LiCl (P63/mmc, #194), (10-10)-oriented surface, thickness t = 12.3 Å | DFT (r2SCAN) | VBM depth below vacuum: 7.90 eV
Ge2SeTe (Pmc21, #26), ultrathin sheet, 1L | SCAN (remark: doubtful) | VBM depth below vacuum: 4.40 eV